Calculated properties

At the isotropic Eliashberg theory in r2SCAN level, GaPtSm (Pnma) shows a superconducting temperature by isotropic Eliashberg theory in r2SCAN of 1.3 K.

At the DFT-r2SCAN level, Ag12Sr (I4/mmm) shows an energy of formation of -0.1 eV per atom.

At the r2SCAN, from the optical spectrum level, KAu3Sn3 (Pmmn) shows a plasma energy of the free electrons of 4.26 eV.

According to HSEsol, Mg2Zn2TeSe3 (C2) has a net moment of 0.0 μB per atom.